DFT results

Compound & Case & Method & Remark & E$_{ad}$ (negative values indicate attraction to the surface) [eV] \\
\hline
HfCl$_4$ over fluorinated m-HfO$_2$(001) (7.6 F_br per nm²) & 0.95 intact molecules per nm² & RPA+rSE@PBEsol//r2SCAN+rVV10 & not checked against measurements; one of several forms of this termination; the surface is metastable, as it has a lower form & -2.61 \\